crystal & space group & system & theory & remark & result \\
\hline
Fe3PdN & Pm-3m & - & SCAN & - & magnetic moment 1.76 μB per atom \\
Ca$_6$PtAg & Amm2, orthorhombic & - & DFT (LDA) & - & density of states within about 0.2 eV of the Fermi level 0.792 states/eV per atom \\
KNaMg$_2$P$_2$ & P4mm, tetragonal & - & DFT-PBEsol & - & lowest optical phonon at the zone centre (negative if imaginary) 97.65 cm⁻¹; mean lattice thermal conductivity at 300 K 1.750 W/(m K); lattice thermal conductivity across the c axis at 300 K 2.228 W/(m K); lattice thermal conductivity along the c axis at 300 K 0.794 W/(m K); mean lattice thermal conductivity at 300 K with a single isotope of each element 1.771 W/(m K) \\
Fe$_3$PdP & Pm-3m, cubic & - & optB86b-vdW+SOC & - & magnetic moment 1.48 μB per atom \\
BaSrIn$_2$ & P4/mmm, tetragonal & - & PET-MAD-S 1.6 (machine-learned potential) & - & formation energy -0.57 eV per atom \\
Mg$_2$Hg$_2$Zn$_3$Te$_7$ & R3m, rhombohedral & - & DFT-PBEsol & - & electron effective mass 0.05 electron masses \\
Ge$_5$Si$_3$ & Pm, monoclinic & under biaxial strain of +2.4% in the (001) plane & Tersoff (force field) & - & volume 22.4 Å³ per atom \\
Ga2AlB3N2P4 & Cm & +0.75% biaxial strain in the (001) plane & DFT-PBEsol & doubtful: the gap is so narrow that the bands may be crossed or inverted & calculated band gap 0.11 eV \\